DFT results

[GGA-PBEsol] ZrCu2Ga (space group P6_3/mmc), Nb dopant on a Zr site (Nb(Zr)), 1 in 8: substitution energy = 1.12 eV
[r²SCAN] ordered Hf0.5Ti0.5Pd2Al (space group P-6m2): average volume per atom = 16.3 Å3/atom
[GGA-PBEsol] LuNi4Cd (space group F-43m), neutral Ni on the Cd site (Ni(Cd)), 24-atom cell, from the pure elements: defect formation energy = 0.88 eV
[r²SCAN] La3PdZn (space group C2/m), (110) surface, 10.4 Å film: average distance from each atom to its closest neighbor = 2.861 Å, distance between the top and bottom atomic planes of the slab = 9.096 Å, shortest interatomic distance d_min = 2.469 Å
[HSE] ScGeTaO6 (space group P4_2nm), Ti dopant on a Sc site (Ti(Sc)), 1 in 4 (remark: doubtful: it includes the strain energy of another functional's geometry): substitution energy = 1.37 eV
[r²SCAN] Li3AlGa2O6 (space group Cm), (010) face, 4.6 Å film: EA = 3.56 eV
[GGA-PBEsol] B2 RhAl (space group Pm-3m), Zn dopant on a Rh site (Zn(Rh)), 1 in 32 (remark: doubtful): substitution energy = 2.56 eV
[PET-OMat-S (machine-learned potential)] Fe8Pt (space group I4/mmm), neutral Pt on the Fe site (Pt(Fe)) (next to 13 Fe and 1 Pt), 27-atom cell, Fe-rich: defect formation energy = -0.03 eV
[HSE06+D3(BJ)] AuI (space group C2/m), sheet, 2 layers: calculated smallest valence-to-conduction band gap at the same k-point = 2.490 eV, mh* (harmonic average over directions) = 0.282 m_e
[r²SCAN] Hf5Zn2Al (space group Fmmm): density of states N(E) averaged over approximately EF ± 0.4 eV = 0.763 states/eV per atom
[GGA-PBEsol] lukechangite-(Ce) (Na3Ce2C4O12F): net magnetic moment μ = 0.09 μB per atom
[HSEsol] La5NiTe2 (space group Pbam): calculated band gap = 0.00 eV